{"formula": "C4Te6", "sg": "P21/c", "xc": "rVV10", "remark": "doubtful", "electron effective mass m* [mₑ]": 0.64}
{"formula": "Li6YLuP4", "sg": "C2/m", "xc": "r2SCAN meta-GGA", "remark": "doubtful", "electron effective mass m* [mₑ]": 0.33}
{"formula": "CdHgZn2Se4", "sg": "Cm", "xc": "r2SCAN meta-GGA", "electron effective mass m* [mₑ]": 0.08}
{"formula": "BaNbSbO6", "sg": "Cm", "xc": "DFT-LDA", "electron effective mass m* [mₑ]": 0.72}
{"formula": "Zn4Al3GaAs4O4", "sg": "P1", "xc": "HSE06 hybrid DFT", "electron effective mass m* [mₑ]": 0.16}
{"formula": "CaSnTe2", "sg": "P4/mmm", "xc": "r2SCAN meta-GGA", "electron effective mass m* [mₑ]": 0.11}
{"formula": "Li2ZnSnSe2Te2", "sg": "C2", "xc": "r2SCAN meta-GGA", "remark": "doubtful", "electron effective mass m* [mₑ]": 0.19}
{"formula": "KCaP", "sg": "P4/nmm", "xc": "r2SCAN meta-GGA", "electron effective mass m* [mₑ]": 0.32}